Relaxed structures from a DFT study of PF adsorbed on Rh(100)

They can include metastable forms and reference structures, such as a clean host or a free molecule. Learned potentials proposed many of the starting structures, and made any amorphous part.

A slab (FPRh80), relaxed in rev-vdW-DF2 with the first 48 atoms held:
82
Lattice="10.7803 0 0 0 10.7803 0 0 0 25" pbc="T T F"
Rh 0 0 6
Rh 2.695 0 6
Rh 5.39 0 6
Rh 8.085 0 6
Rh 0 2.695 6
Rh 2.695 2.695 6
Rh 5.39 2.695 6
Rh 8.085 2.695 6
Rh 0 5.39 6
Rh 2.695 5.39 6
Rh 5.39 5.39 6
Rh 8.085 5.39 6
Rh 0 8.085 6
Rh 2.695 8.085 6
Rh 5.39 8.085 6
Rh 8.085 8.085 6
Rh 1.347 1.347 7.906
Rh 4.043 1.347 7.906
Rh 6.738 1.347 7.906
Rh 9.433 1.347 7.906
Rh 1.347 4.043 7.906
Rh 4.043 4.043 7.906
Rh 6.738 4.043 7.906
Rh 9.433 4.043 7.906
Rh 1.347 6.738 7.906
Rh 4.043 6.738 7.906
Rh 6.738 6.738 7.906
Rh 9.433 6.738 7.906
Rh 1.347 9.433 7.906
Rh 4.043 9.433 7.906
Rh 6.738 9.433 7.906
Rh 9.433 9.433 7.906
Rh 0 0 9.811
Rh 2.695 0 9.811
Rh 5.39 0 9.811
Rh 8.085 0 9.811
Rh 0 2.695 9.811
Rh 2.695 2.695 9.811
Rh 5.39 2.695 9.811
Rh 8.085 2.695 9.811
Rh 0 5.39 9.811
Rh 2.695 5.39 9.811
Rh 5.39 5.39 9.811
Rh 8.085 5.39 9.811
Rh 0 8.085 9.811
Rh 2.695 8.085 9.811
Rh 5.39 8.085 9.811
Rh 8.085 8.085 9.811
Rh 9.433 1.346 11.733
Rh 1.343 1.352 11.72
Rh 4.043 1.351 11.734
Rh 6.742 1.352 11.72
Rh 1.349 4.043 11.733
Rh 4.043 4.043 11.737
Rh 6.736 4.043 11.733
Rh 9.433 4.043 11.726
Rh 1.344 6.734 11.72
Rh 4.043 6.734 11.734
Rh 6.742 6.734 11.72
Rh 9.433 6.739 11.733
Rh 1.344 9.433 11.734
Rh 4.043 9.433 11.739
Rh 6.741 9.433 11.734
Rh 9.433 9.433 11.737
Rh 2.664 0.031 13.629
Rh 5.421 0.031 13.629
Rh 8.093 0.007 13.553
Rh 10.772 0.007 13.553
Rh 0 2.695 13.553
Rh 2.689 2.703 13.554
Rh 5.397 2.703 13.553
Rh 8.085 2.695 13.553
Rh 0 5.391 13.553
Rh 2.689 5.382 13.554
Rh 5.397 5.382 13.554
Rh 8.085 5.391 13.553
Rh 2.664 8.054 13.629
Rh 5.421 8.054 13.629
Rh 8.094 8.079 13.554
Rh 10.772 8.079 13.554
P 4.042 9.432 14.832
F 4.042 9.43 16.436

A slab (FPRh80), relaxed in rev-vdW-DF2 with the first 48 atoms held:
82
Lattice="10.7803 0 0 0 10.7803 0 0 0 25" pbc="T T F"
Rh 0 0 6
Rh 2.695 0 6
Rh 5.39 0 6
Rh 8.085 0 6
Rh 0 2.695 6
Rh 2.695 2.695 6
Rh 5.39 2.695 6
Rh 8.085 2.695 6
Rh 0 5.39 6
Rh 2.695 5.39 6
Rh 5.39 5.39 6
Rh 8.085 5.39 6
Rh 0 8.085 6
Rh 2.695 8.085 6
Rh 5.39 8.085 6
Rh 8.085 8.085 6
Rh 1.347 1.347 7.906
Rh 4.043 1.347 7.906
Rh 6.738 1.347 7.906
Rh 9.433 1.347 7.906
Rh 1.347 4.043 7.906
Rh 4.043 4.043 7.906
Rh 6.738 4.043 7.906
Rh 9.433 4.043 7.906
Rh 1.347 6.738 7.906
Rh 4.043 6.738 7.906
Rh 6.738 6.738 7.906
Rh 9.433 6.738 7.906
Rh 1.347 9.433 7.906
Rh 4.043 9.433 7.906
Rh 6.738 9.433 7.906
Rh 9.433 9.433 7.906
Rh 0 0 9.811
Rh 2.695 0 9.811
Rh 5.39 0 9.811
Rh 8.085 0 9.811
Rh 0 2.695 9.811
Rh 2.695 2.695 9.811
Rh 5.39 2.695 9.811
Rh 8.085 2.695 9.811
Rh 0 5.39 9.811
Rh 2.695 5.39 9.811
Rh 5.39 5.39 9.811
Rh 8.085 5.39 9.811
Rh 0 8.085 9.811
Rh 2.695 8.085 9.811
Rh 5.39 8.085 9.811
Rh 8.085 8.085 9.811
Rh 1.348 1.347 11.737
Rh 4.039 1.347 11.734
Rh 6.738 1.347 11.739
Rh 9.437 1.347 11.734
Rh 1.348 4.041 11.733
Rh 4.039 4.046 11.72
Rh 6.738 4.046 11.734
Rh 9.437 4.046 11.72
Rh 1.347 6.737 11.726
Rh 4.044 6.737 11.733
Rh 6.738 6.738 11.737
Rh 9.431 6.737 11.733
Rh 1.347 9.434 11.733
Rh 4.038 9.428 11.72
Rh 6.738 9.429 11.734
Rh 9.437 9.428 11.72
Rh 0.009 2.701 13.554
Rh 2.687 2.701 13.554
Rh 5.359 2.727 13.63
Rh 8.117 2.726 13.63
Rh 0 5.39 13.553
Rh 2.696 5.39 13.553
Rh 5.384 5.398 13.554
Rh 8.092 5.398 13.554
Rh 0 8.085 13.553
Rh 2.696 8.085 13.553
Rh 5.384 8.077 13.554
Rh 8.092 8.077 13.554
Rh 5.359 10.748 13.629
Rh 8.117 10.748 13.629
Rh 0.008 10.773 13.554
Rh 2.687 10.773 13.554
P 6.738 1.346 14.831
F 6.737 1.341 16.435
